Computed values

Crystal	Space group	System	Method	Remark	Result
Al2O3/SiO2 on a (001)-oriented silicon substrate	-	O atom (bonded to 2 Si at 1.61 to 1.65 Å with an angle of 138°; 3.4 Å from the defect's centre; 0.8 Å into the amorphous SiO2 from the Si/SiO2 interface at the channel's lower face) at a Si dangling bond (backed by three Si) (charge 0; spin moment 1 μB; 0.7 Å into the Si from the Si/SiO2 interface at the channel's lower face) in a stack	PBEsol ΔSCF on HSE06 geometries	atoms' shifts narrowly missed their lab check; one small model of the interface	initial-state part of the defect-induced O 1s BE shift (same atom, with vs. without the defect) 0.00 eV; screening part of the defect-induced O 1s core-level shift (same atom, with vs. without the defect) -0.04 eV
SiO2 on the (0001) and (000-1) surfaces of 4H-SiC	-	O atom (bonded to 1 C at 1.39 Å and 1 Si at 1.64 Å with an angle of 104°; bonded to the added C; 2.0 Å into the amorphous SiO2 from the interface at the C face (000-1) of 4H-SiC) at interstitial C (charge -1; spin moment 1 μB; 1.8 Å into the amorphous SiO2 from the interface at the C face (000-1) of 4H-SiC) in a stack	PBEsol ΔSCF on HSE06 geometries	atoms' shifts narrowly missed their lab check; one small model of the interface	O 1s initial-state shift with respect to the average binding energy in the interior of the amorphous SiO2 without the defect -0.09 eV; screening contribution to the O 1s binding-energy shift with respect to the average inside the a-SiO2 without the defect -0.89 eV
OH-terminated amorphous Al2O3 (7.2 OH nm⁻²)	-	O atom (in a molecule with no bond to the surface; bonded to H and O; accepting an H bond from O, donating an H bond to O; one of 2 alike) of intact adsorbed H2O2, surface coverage 0.90 nm⁻²	r²SCAN ΔSCF on r²SCAN+rVV10 geometries	not checked against measurements; one small patch, and a learned potential made the glass; the surface is metastable, as it has a lower form	initial-state part of the O 1s shift (relative to O bonded to H and O in gaseous H2O2) -0.26 eV
Si0.5Ge0.5(100)-p(2×2) (clean, asymmetric-dimer model)	-	O atom (bonded to C, and to Si of the surface) of intact adsorbed acetic acid, surface coverage 0.82 nm⁻²	r²SCAN ΔSCF on r²SCAN+rVV10 geometries	not checked against measurements; one random arrangement of the alloy	initial-state term of ΔEB(O 1s) relative to O attached to C in AcOH gas 3.17 eV
SiO2 on Si0.5Ge0.5(001) strained to Si	-	O atom (bonded to 2 Si at 1.61 to 1.67 Å with an angle of 134°; 3.0 Å from the defect's centre; 1.4 Å into the amorphous SiO2 from the interface) at a Si dangling bond (backed by two Si and one Ge, a centre of the Pb family) with B in place of the Si (charge -1; spin moment 1 μB; 1.1 Å into the Si0.5Ge0.5 from the interface) in a stack	PBEsol ΔSCF on HSE06 geometries	atoms' shifts narrowly missed their lab check; one small model of the interface; the alloy is an ordered stand-in	O 1s initial-state shift with respect to the average binding energy in the interior of the amorphous SiO2 without the defect -0.45 eV; screening contribution to the O 1s binding-energy shift with respect to the average inside the a-SiO2 without the defect -0.88 eV
pristine p(2×2)-reconstructed Si(100) with buckled dimers	-	O atom (in C5MoO5; bonded to C; O-C 1.14 Å) of reacted Mo(CO)6 (split into C5MoO5 (on Si) and CO (on Si)), surface coverage 0.85 nm⁻²	r²SCAN ΔSCF on r²SCAN+rVV10 geometries	not checked against measurements; other products may be lower	initial-state part of the O 1s shift (relative to O bonded to C in gaseous hexacarbonylmolybdenum) 0.53 eV
bare a-InGaZnO4 surface	-	O atom (bonded to Ru) of intact adsorbed RuO4, surface coverage 0.86 nm⁻²	r²SCAN ΔSCF on r²SCAN+rVV10 geometries	not checked against measurements; one small patch, and a learned potential made the glass	initial-state term of ΔEB(O 1s) relative to O attached to Ru in RuO4 gas 0.60 eV
Al2O3/Al0.25Ga0.75N(0001)	-	O atom (bonded to 2 Al at 1.70 to 1.73 Å with an angle of 133°; 1.5 Å from the defect's centre; 4.9 Å into the amorphous Al2O3 from the interface at the Ga face (0001) of Al0.25Ga0.75N) at an O vacancy (charge +1; spin moment 1 μB; 4.8 Å into the amorphous Al2O3 from the interface at the Ga face (0001) of Al0.25Ga0.75N) in a stack	PBEsol ΔSCF on HSE06 geometries	atoms' shifts narrowly missed their lab check; one small model of the interface; the glass has partly ordered; atoms move off their sites	O 1s initial-state shift with respect to the average binding energy in the interior of the amorphous Al2O3 without the defect -0.27 eV; screening contribution to the O 1s binding-energy shift with respect to the average inside the a-Al2O3 without the defect -0.37 eV
Si2N2O (disilicon dinitride oxide)	No. 36	Bi replacing Si (Bi_Si), charge +1, atom: O with 1 Si at 1.66 Å and 1 Bi at 1.99 Å, 2.0 Å from the defect	r²SCAN ΔSCF	such values missed their lab check	initial-state contribution to the O 1s core-level shift relative to the perfect crystal 1.57 eV
amorphous HfO2 on an amorphous SiO2 substrate	-	O atom (bonded to 1 Si at 1.64 Å and 2 Hf at 2.15 to 2.28 Å; 2.3 Å from the defect's centre; 1.2 Å into the amorphous HfO2 from the interface) at an O vacancy (charge +1; spin moment 1 μB; 2.7 Å into the amorphous HfO2 from the interface) in a stack	PBEsol ΔSCF on HSE06 geometries	atoms' shifts narrowly missed their lab check; one small model of the interface; includes a wider rearrangement of the stack	O 1s initial-state shift with respect to the average binding energy in the interior of the amorphous HfO2 without the defect 1.07 eV; screening contribution to the O 1s binding-energy shift with respect to the average inside the a-HfO2 without the defect 0.44 eV
clean GaN(10-10)	-	O atom (in ClMoO2; bonded to Mo, and to Ga of the surface) of the adsorbed product of the step MoO2Cl2 → MoO2Cl* + Cl*, surface coverage 1.01 nm⁻²	r²SCAN ΔSCF on r²SCAN+rVV10 geometries	not checked against measurements; the product may have lower forms	initial-state term of ΔEB(O 1s) relative to O attached to Mo in MoO2Cl2 gas -0.75 eV
hydroxylated α-cristobalite SiO2(101) (single silanols, 4.9 OH/nm²)	-	surface O atom (bonded to H and Si, and to Hf of the adsorbate; 0.1 Å below the adsorbate-free surface's top heavy atom) beside the adsorbed product of the step O-Hf(NEtMe)3* + H → O-Hf(NEtMe)2* + HNEtMe (earlier: Hf(NEtMe)4 binds at O-H and loses NEtMe as HNEtMe), surface coverage 0.61 nm⁻²	r²SCAN ΔSCF on r²SCAN+rVV10 geometries	its lab check passed, but had no case like this; the product may have lower forms	initial-state component of the O 1s binding energy shift with respect to the substrate line 1.17 eV
bare rutile-phase SnO2 (110) substrate	-	O atom (in ClMoO2; bonded to Mo, and to Sn of the surface) of the adsorbed product of the step MoO2Cl2 → MoO2Cl* + Cl*, surface coverage 0.78 nm⁻²	r²SCAN ΔSCF on r²SCAN+rVV10 geometries	its lab check passed, but had no case like this; the product may have lower forms	initial-state component of the O 1s binding energy shift with respect to the substrate line 0.61 eV
hydroxylated hexagonal La2O3(0001), with 10.0 OH per nm²	-	surface O atom (bonded to H and 2 La, and to Hf of the adsorbate; 0.1 Å above the adsorbate-free surface's top heavy atom) beside the adsorbed product of the step O-H* + Hf(NMe2)4 → O-Hf(NMe2)3* + HNMe2, coverage 0.83 per nm²	r²SCAN ΔSCF on r²SCAN+rVV10 geometries	its lab check passed, but had no case like this; one of several forms of this termination; the surface is metastable, as it has a lower form; the substrate's O line converged slowly; the product may have lower forms	initial-state component of the O 1s binding energy shift with respect to the substrate line 1.42 eV
amorphous Al2O3 on an amorphous InGaZn4O7 substrate	-	O atom (bonded to 1 H at 0.98 Å, 1 Al at 1.92 Å and 1 Zn at 2.07 Å; bonded to the added H; 0.1 Å into the amorphous InGaZn4O7 from the interface) at C on O's site with added H (charge +4; spin moment 1 μB; 1.6 Å into the amorphous InGaZn4O7 from the interface) in a stack	PBEsol ΔSCF on HSE06 geometries	atoms' shifts narrowly missed their lab check; one small model of the interface; includes a wider rearrangement of the stack; a lower structure may be missing	O 1s initial-state shift with respect to the average binding energy in the interior of the amorphous InGaZn4O7 without the defect 1.16 eV; screening contribution to the O 1s binding-energy shift with respect to the average inside the a-InGaZn4O7 without the defect 1.05 eV
clean MgO(100)	-	O atom (bonded to H and O, and to Mg of the surface; donating an H bond to O; one of 2 alike) of intact adsorbed H2O2, surface coverage 0.71 nm⁻²	r²SCAN ΔSCF on r²SCAN+rVV10 geometries	not checked against measurements	initial-state part of the O 1s shift (relative to O bonded to H and O in gaseous H2O2) -0.95 eV
hydroxyl-covered monoclinic HfO2(-111) with OH densities of 2.3 nm⁻² (terminal) and 2.3 nm⁻² (bridging)	-	O atom (in C9H17HfN2O3; bonded to O and C; one of 2 alike) of the adsorbed product of the step O-Hf(C5H5)(NMe2)2* + O3 → O-Hf(NMe2)2(C5H5O3)* (earlier: HfCp(NMe2)3 binds at O-H and loses NMe2 as HNMe2), surface coverage 0.76 nm⁻²	r²SCAN ΔSCF on r²SCAN+rVV10 geometries	its lab check passed, but had no case like this; the product may have lower forms	initial-state component of the O 1s binding energy shift with respect to the substrate line 2.19 eV
NH2/NH-terminated a-Si3N4 (4.3 NH2 nm⁻², 4.3 NH nm⁻²)	-	O atom (in a molecule with no bond to the surface; bonded to C; accepting an H bond from N) of intact adsorbed HCOOH, surface coverage 0.86 nm⁻²	r²SCAN ΔSCF on r²SCAN+rVV10 geometries	not checked against measurements; one small patch, and a learned potential made the glass; the surface is metastable, as it has a lower form	initial-state term of ΔEB(O 1s) relative to O attached to C in HCOOH gas -1.09 eV
SiO2/Si(001) stack (structure 3)	-	O atom (bonded to 2 Si at 1.62 to 1.64 Å with an angle of 132°; 3.4 Å from the defect's centre; 1.6 Å into the Si from the interface) at a Si dangling bond (backed by three Si, a model of the Pb1 centre) (charge 0; spin moment 1 μB; 1.1 Å into the Si from the interface) in a stack	PBEsol ΔSCF on HSE06 geometries	atoms' shifts narrowly missed their lab check; one small model of the interface; includes this model's interface dipole	O 1s initial-state shift with respect to the average binding energy in the interior of the amorphous SiO2 without the defect -0.22 eV; screening contribution to the O 1s binding-energy shift with respect to the average inside the a-SiO2 without the defect -1.41 eV
hydroxylated monoclinic ZrO2(-111), with 4.5 bridging OH per nm²	-	O atom (in C6H18N3O3Zr; bonded to C and O) of the adsorbed product of the step O-Zr(NMe2)3* + O3 → O-Zr(NMe2)2(NMeCH2-OOOH)* (earlier: Zr(NMe2)4 binds at O-H and loses NMe2 as HNMe2), coverage 0.75 per nm²	r²SCAN ΔSCF on r²SCAN+rVV10 geometries	not checked against measurements; the product may have lower forms	initial-state part of the O 1s XPS chemical shift relative to oxygen bonded to one neighboring oxygen in O3 vapor -0.97 eV
clean Cu2O(111)	-	surface O atom (bonded to 3 Cu, and to Hf of the adsorbate; 0.3 Å above the adsorbate-free surface's top heavy atom; one of 2 alike) beside the adsorbed product of the step HfCl4 → HfCl3* + Cl*, surface coverage 0.81 nm⁻²	r²SCAN ΔSCF on r²SCAN+rVV10 geometries	its lab check passed, but had no case like this; another termination may be more stable; the surface is metastable, as it has a lower form; the product may have lower forms	initial-state component of the O 1s binding energy shift with respect to the substrate line -0.18 eV
hydroxylated wurtzite ZnO(0001), with 5.6 bridging OH per nm²	-	O atom (in C2H5O3Zn; bonded to C and O) of the adsorbed product of the step O-ZnEt* + O3 → O-Zn(OOOEt)* (earlier: ZnEt2 binds at O-H and loses Et as C2H6), coverage 0.92 per nm²	r²SCAN ΔSCF on r²SCAN+rVV10 geometries	its lab check passed, but had no case like this; the slab has an unscreened polarization field; the slab's own field lowers the top's lines by roughly 0.2 eV against the substrate's; the product may have lower forms	initial-state component of the O 1s binding energy shift with respect to the substrate line 2.13 eV
HfO2/SiO2 on Si(001) (model 2)	-	O atom (bonded to 2 Si at 1.64 to 1.65 Å with an angle of 152°; 1.6 Å from the defect's centre; 0.1 Å into the Si from the Si/SiO2 interface at the channel's lower face) at a Si dangling bond (backed by two Si and one O) (charge 0; spin moment 1 μB; 0.6 Å into the Si from the Si/SiO2 interface at the channel's lower face) in a stack	PBEsol ΔSCF on HSE06 geometries	atoms' shifts narrowly missed their lab check; one small model of the interface; includes this model's interface dipole	initial-state part of the O 1s shift (relative to the mean line inside the amorphous SiO2 on the channel's upper face without the defect) -0.26 eV; final-state (screening) part of the O 1s shift (relative to the mean line inside the amorphous SiO2 on the channel's upper face without the defect) -1.17 eV
HfO2 film on the Si(001) substrate	-	O atom (bonded to 2 Si at 1.64 Å with an angle of 157°; 1.6 Å from the defect's centre; 0.2 Å into the Si from the interface) at a Si dangling bond (backed by two Si and one O) (charge 0; spin moment 1 μB; 0.6 Å into the Si from the interface) in a stack	PBEsol ΔSCF on HSE06 geometries	atoms' shifts narrowly missed their lab check; one small model of the interface; includes this model's interface dipole	O 1s initial-state shift with respect to the average binding energy in the interior of the amorphous HfO2 without the defect 0.49 eV; screening contribution to the O 1s binding-energy shift with respect to the average inside the a-HfO2 without the defect 0.02 eV